DFT results

1. S_Ge or S_Si at the Si₀.₅Ge₀.₅/Si(001) interface, 1.69×10¹⁴ per cm²: hybrid DFT (HSE06) (remark: the alloy is an ordered stand-in) site energy w.r.t. the main interface site (substitutional, bulk-like Si) 0.04 eV, energy on the substitutional site in the first atomic layer of Si relative to the main interface site 0.02 eV, energy for Ge-site substitution in the second Si₀.₅Ge₀.₅ atomic layer with respect to the main interfacial site 0.00 eV, energy change on moving the impurity from the main interface site to the Ge site in the bulk of Si₀.₅Ge₀.₅ 0.04 eV